Simulation summary

| crystal | system | theory | remark | trap energy ET − EV for the +3/+1 transition, with respect to the a-InGa3Zn2O8 valence band [eV] |
|---|---|---|---|---|
| defect complex of an oxygen vacancy and an added hydrogen atom near the a-HfO2/a-InGa3Zn2O8 heterointerface | distance from interface 1 into the amorphous HfO2: 2.0 Å | r2SCAN meta-GGA | one site in one model; one charge is only metastable; the passivant doesn't stay bonded at the defect; includes a wider rearrangement of the stack; the same calculation in HSE06 missed its lab check | 3.10 |